r2SCAN meta-GGA gives a Ga atom (bonded to 4 O; 2.42 Å from the defect) at interstitial H (charge -1; as a hydroxyl; nearest metals Ga at 2.2 Å, Ga at 2.4 Å, Zn at 2.4 Å, Zn at 2.6 Å and Zn at 2.7 Å) in amorphous gallium zinc oxide with an atomic Ga:Zn ratio of 1:1 (remark: not checked against measurements; a learned potential made the glass; metals trap two of the electrons, and in HSE06 such forms are almost never as stable as charge +1; includes a lasting rearrangement of the glass; without the cell's charged background, about 0.2 eV higher per unit of positive charge; with the core hole its sign may differ) an initial-state Ga 1s binding-energy shift (relative to its element's mean in the defect-free film) of -0.03 eV and an initial-state Ga 1s binding-energy shift (relative to the same atom without the defect) of -0.16 eV.
DFT (PBEsol) predicts that HfO2, polar orthorhombic phase (Pca21) (εxx = εyy = +1% referred to the polar phase's (011) plane, this phase's own lowest-energy orientation) (remark: not checked against measurements) has an energy relative to the polar Pca21 film of 0.0 meV per formula unit.
rev-vdW-DF2 predicts that Ir_2 supported on α-cristobalite SiO2(101) with Si-CH3 groups at a coverage of 4.9 nm⁻² (unreacted adsorbed state) (remark: the same calculation in r2SCAN+rVV10 missed its lab check; rests on an intact structure that is metastable against reacting with the surface; the flat form isn't level) has an energy of the heaped or upright form less the flat-lying form of -0.30 eV.
scalar-relativistic r²SCAN predicts that the silicon–zinc neutral-atom pair in isolation (lowest-energy electronic solution found, interaction potential in units of the bare nucleus–nucleus Coulomb energy) (remark: not checked against measurements) has a screening function (1.8 Å apart) of 0.000255, a screening function (2 Å apart) of -0.000184 and a screening function (2.2 Å apart) of -0.000375.
a collision-limit estimate on PBE0-D3(BJ) predicts that the gas-phase reaction HfCl3(NHiPr) → HfCl3 + NHiPr (remark: not checked against measurements) has a log10 of an upper bound on the high-pressure rate constant in s⁻¹ (200 °C) of -26.5, a log10 of an upper bound on the high-pressure rate constant in s⁻¹ (300 °C) of -18.4 and a log10 of an upper bound on the high-pressure rate constant in s⁻¹ (400 °C) of -12.7.
RPBE + a Boltzmann size-effect model gives hexagonal Laves phase LuOs2 (no grain boundaries, completely diffuse surface scattering, orientation average) (remark: not checked against measurements; its bulk resistivity comes from a calculation that missed its lab check; the mean free path is too short for Boltzmann transport to be reliable) a thin-film resistivity at 295 K (5 nm thick) of 106 μΩ cm, a thin-film resistivity at 295 K (10 nm thick) of 98.9 μΩ cm, a thin-film resistivity at 295 K (20 nm thick) of 95.5 μΩ cm and a thin-film resistivity at 295 K (50 nm thick) of 93.5 μΩ cm.
DFT (PBEsol) predicts that vacancy-compensated Sc-doped Pca2₁ ZrO2, Sc on 6.25% of cation sites and vacancies on 1.56% of O sites (film orientation (111), biaxial strain +3%, one Zr30Sc2O63 SQS, switching path: uniform, via tetragonal) (remark: the same calculation in r2SCAN+rVV10 missed its lab check; the polar phase is strongly distorted; probably an upper bound; the tetragonal structure is distorted; real films switch at far lower fields) has an intrinsic coercive field from the path's steepest slope (forward) of 5.2 MV/cm and an intrinsic coercive field from the path's steepest slope (backward) of 3.0 MV/cm.
ωB97M-V/SMD//B3LYP-D4 gives the aqueous cleavage of the Ge-Ge bond of GeH(GeH3)(SiH3)-GeH3 (a cluster model of SiGe) by HF (3 further explicit waters, etchant at 1 mol/L, direct path with no adduct) (remark: this method missed its lab check; the change with temperature is unreliable; ωB97M-V's barriers for Ge and SiGe are far above those from measured etch rates) a Gibbs energy barrier at 80 °C (largest rise from the reactants or any minimum reached first) of 174.3 kJ/mol and a log10 of the Eyring rate per bond in s⁻¹ (80 °C, 1 mol/L of etchant) of -12.9.
rev-vdW-DF2 gives the Cl-transfer step from adsorbed SiCl4 to the Mo(110) surface, SiCl4* → SiCl3* + Cl* (remark: not checked against measurements) a reaction energy (each species adsorbed separately) of -2.79 eV.
rev-vdW-DF2 on r²SCAN+rVV10 geometries predicts that the reaction P-O + NH3 → P-NH2 + H-O of one molecule with one P-O bond in BPSG with an atomic ratio B:P:Si = 3:2:14 (modeled as Si28B6P4O75) (P–O scission at a site chosen as representative, 1.56 Å bond, target P bound to 4 O, leaving-group O shared by 1 P and 1 Si with a bridging angle of 151°) (remark: not checked against measurements; the glass is a bond-switching model) has an energy of the molecule beside the bond before it reacts (relative to the free gas and the empty glass) of -0.31 eV.
HSE06 hybrid DFT gives an O vacancy with added NH near the interface of amorphous Al2O3 on amorphous InGaZnO4 (2.4 Å into the a-InGaZnO4 from interface 1) (remark: one site in one model; shallow levels aren't counted) a stable charge with the Fermi level at the VBM of amorphous InGaZnO4 of 2 e and a stable charge with the Fermi level at the CBM of amorphous InGaZnO4 of 0.00 e.
HSE06 hybrid DFT predicts that vacancy-compensated Ba-doped Pca2₁ ZrO2, Ba on 9.38% of cation sites and vacancies on 4.69% of O sites (fully relaxed Zr29Ba3O61 supercell, one special quasi-random structure) (remark: not checked against measurements; the polar phase is strongly distorted) has a Hill bulk modulus of 160 GPa and a Hill shear modulus of 69 GPa.
transition-state theory on r²SCAN+rVV10 predicts that the reaction Si2H6(g) → Si2H5* + H* (dissociative adsorption) at the two atoms of one dimer (bare Ge and bare Ge) on clean strained Ge(001)-(2×1), ε∥ = +1.5% (surface supercell of 2.64 nm²) (remark: this method missed its lab check on barriers) has a log10 of the rate of crossing the barrier in s⁻¹ (from the gas at 1 Torr, per free site, 300 °C) of 2.0, a log10 of the rate of crossing the barrier in s⁻¹ (from the gas at 1 Torr, per free site, 400 °C) of 2.0, a log10 of the rate of crossing the barrier in s⁻¹ (from the gas at 1 Torr, per free site, 500 °C) of 1.9, a log10 of the rate constant of crossing the barrier in s⁻¹ (from the adsorbed state, 300 °C) of 8.4, a log10 of the rate constant of crossing the barrier in s⁻¹ (from the adsorbed state, 400 °C) of 8.9 and a log10 of the rate constant of crossing the barrier in s⁻¹ (from the adsorbed state, 500 °C) of 9.4.
r²SCAN+rVV10 predicts that the reaction Zn-O + H2O → Zn-OH + H-O of one molecule with one Zn-O bond in amorphous Zn2SiO4 (at one 2.07 Å bond picked as typical, with the attacked Zn bonded to 5 O, and the leaving O to 1 Si and 3 Zn at angles of 96°, 117° and 121° to the bond) (remark: this method missed its lab check on reaction energies; a learned potential made the glass; other bonds change too; the search is unsure in glasses with a metal) has a reaction energy (from the free gas and the empty glass, negative if favourable) of 0.17 eV.
rev-vdW-DF2 with spin-orbit coupling predicts that a 5-layer stack of MoS2 in AbA BcB CbC BcB AbA stacking (site order: bottom to top, uppercase = anion) (remark: not checked against measurements) has a conduction band minimum relative to the vacuum above (at 0.53 of the way from Γ to K) of -4.552 eV, a share of the conduction band minimum on layer 1 from the bottom of 12 %, a share of the conduction band minimum on layer 2 from the bottom of 24 %, a share of the conduction band minimum on layer 3 from the bottom of 28 %, a share of the conduction band minimum on layer 4 from the bottom of 24 % and a share of the conduction band minimum on layer 5 from the bottom of 12 %.
r²SCAN+rVV10 predicts that monoclinic P21/c Hf0.5Zr0.5O2 with 6.25% Al substitution on the cation sublattice and, on the O sublattice, 1.56% charge-compensating plus 3.12% uncompensated vacancies (fully relaxed Hf15Zr15Al2O61 supercell, one special quasi-random structure) (remark: not checked against measurements) has a mean static permittivity (at fixed strain) of 18.4, a mean optical permittivity of 5.04, a lowest principal static permittivity (at fixed strain) of 15.3, a middle principal static permittivity (at fixed strain) of 19.2 and a highest principal static permittivity (at fixed strain) of 20.7.
detailed balance with unit sticking on r²SCAN+rVV10//rev-vdW-DF2 gives cymene adsorbed on Ru(10-11) (cymene: p-cymene) (remark: the same calculation in rev-vdW-DF2 missed its lab check on binding energies) a log10 of the desorption rate constant in s⁻¹ (200 °C) of -17.7, a log10 of the desorption rate constant in s⁻¹ (300 °C) of -11.3 and a log10 of the desorption rate constant in s⁻¹ (400 °C) of -6.7.
PBEsol on r²SCAN+rVV10 geometries predicts that rutile TiO2 with 1 La for Ti and 1 Ta for Ti in 8 formula units (lowest arrangement found, stress-free, space group P1, the ideal rutile cell's axes a ≤ b) (remark: not checked against measurements; the rutile cell is partly reconstructed) has a mean Born effective charge of Ti along a of 4.87 e, a mean Born effective charge of Ti along b of 4.94 e, a mean Born effective charge of Ti along c of 6.34 e, a mean Born effective charge of La along a of 4.18 e, a mean Born effective charge of La along b of 4.30 e and a mean Born effective charge of La along c of 5.48 e.
HSE06 hybrid DFT gives Sn at the Te position (Sn(Te)) in cubic CdTe (chemical potentials referenced to the elemental phases) (remark: not checked against measurements) a formation energy with Fermi level in mid gap of 3.21 eV, a most stable charge with Fermi level in mid gap of 0.00 e, a formation energy with Fermi level at valence band top (charge +4) of 1.87 eV, a formation energy with Fermi level at valence band top (charge +2) of 2.09 eV, a formation energy with Fermi level at valence band top (charge 0) of 3.21 eV and a formation energy with Fermi level at valence band top (charge -1) of 4.15 eV.
RPBE//r²SCAN+rVV10 gives the etch step *TaCl3 + *Cl → TaCl4(g) (the Ta is an adatom, and takes Cl from the terrace) on Ta(110) with 3.3 Cl per nm² on its terrace (1.23 nm² cell) (remark: not checked against measurements; the open-shell product is less sure) an overall barrier (largest rise from any state to a later one, desorption included) of 2.68 eV.
scalar-relativistic r²SCAN predicts that the indium–hafnium neutral-atom pair in isolation (minimum-energy electronic state among those found) has a highest occupied orbital energy (1.5 Å apart) of -4.07 eV, a highest occupied orbital energy (1.6 Å apart) of -3.99 eV, a highest occupied orbital energy (1.8 Å apart) of -4.19 eV, a highest occupied orbital energy (2 Å apart) of -4.30 eV, a highest occupied orbital energy (2.2 Å apart) of -4.09 eV and a highest occupied orbital energy (2.4 Å apart) of -3.91 eV.
r2SCAN meta-GGA gives one N atom replacing one O atom in a-In2O3 (on a fourfold-coordinated O site with In neighbors at 2.06, 2.13, 2.21 and 2.44 Å in the defect-free host) (remark: a learned potential made the glass; not checked against measurements, and a related check on crystals missed; a single hole may be bound too weakly; one site in one model; in a larger cell the conduction band may take its electrons) an effective correlation energy U of -0.13 eV.
CCSD(T) with measured sublimation enthalpies and rev-vdW-DF2's formation energy of the solid predicts that the reaction TaCp(CO)4(g) + 3 Al(CH3)3(g) → Al3Ta(s) + CpH(g) + 5/2 C2H4(g) + 4 CO(g) + 4 CH4(g) has a reaction enthalpy at 298 K of 1.14 eV.
HSE06 on r²SCAN+rVV10 geometries predicts that layered hexagonal phase of AlN with an indium cation fraction of 16.7%, constrained to stay flat (epitaxially strained to the (0001) plane of the wurtzite phase at -3% biaxial strain, single Al40In8N48 SQS) (remark: this method missed its lab check) has a calculated band gap (counting any defect levels) of 3.13 eV.